DFT results

1. Al3O6V [P-1, No. 2]: r2SCAN+U shear modulus G 136 GPa, Young modulus 344 GPa